| Compound | System | Method | Remark | Result |
|---|---|---|---|---|
| Si dangling bond (backed by three C) with added SH near the interface of SiO2 on the polar faces of 4H-SiC (model 3) | 0.7 Å deep in 4H-SiC, interface 1, Si-face (0001) 4H-SiC/SiO2 | DFT-HSE06 | one site in one model; the site was built around H, so may be tight; a lower structure may be missing; its depth differs with its charge; not checked against measurements | passivation reaction energy (negative if exothermic) exchanging atoms with orthorhombic S8 and H2 molecules (Fermi level at mid-gap of 4H-SiC) -1.98 eV; energy of passivation by H2S with release of 1/2 H2 (exothermic if negative), Fermi level at mid-gap of 4H-SiC -1.56 eV |
| vacant O site with SH introduced, near the interface of amorphous Al2O3 on amorphous InGaZnO4 | depth in a-InGaZnO4 = 0.2 Å, relative to interface 1 | DFT-HSE06 | one site in one model; a lower structure may be missing; the passivant doesn't stay bonded at the defect; an unsure charge correction; not checked against measurements | passivation reaction energy (negative if exothermic) exchanging atoms with orthorhombic S8 and H2 molecules (Fermi level at mid-gap of amorphous InGaZnO4) -2.16 eV; E_reaction (passivation by H2S, −1/2 H2) at EF = E_midgap of a-InGaZnO4, negative for exothermic -1.73 eV |
| Si dangling bond (backed by two O and one Si) with added SH near the interface of SiO2 on Si(001) (model 2) | depth in a-SiO2 = 0.9 Å, relative to interface 1 | DFT-r2SCAN | one site in one model; the defect moves or rebonds away from this site; the site was built around H, so may be tight; a lower structure may be missing; its depth differs with its charge; not checked against measurements | passivation reaction energy (negative if exothermic) exchanging atoms with orthorhombic S8 and H2 molecules (Fermi level at mid-gap of Si) -0.92 eV; reaction energy for passivation by H2S with release of 1/2 H2 (EF at Si mid-gap, negative = exothermic) -0.64 eV |
| Si dangling bond (backed by three C) with added SH near the interface of Al2O3 on 4H-SiC(0001) | 0.9 Å deep in 4H-SiC, interface 1, Si-face (0001) 4H-SiC/Al2O3 | DFT-HSE06 | one site in one model; the site was built around H, so may be tight; a lower structure may be missing; the passivant also bonds to other atoms; a nearby site is lower; a lower state of another sort isn't counted; its depth differs with its charge; not checked against measurements | passivation reaction energy (negative if exothermic) exchanging atoms with orthorhombic S8 and H2 molecules (Fermi level at mid-gap of 4H-SiC) 0.13 eV; energy of passivation by H2S with release of 1/2 H2 (exothermic if negative), Fermi level at mid-gap of 4H-SiC 0.56 eV |